{"formula": "Zr2AlC MAX phase", "sg": "P63/mmc", "case": "dilute Li solute", "xc": "DFT (LDA)", "solution energy of Li on the Al site at saturation [eV]": 1.04, "change in supercell volume on replacing one aluminum atom with lithium [Å^3]": 2.6}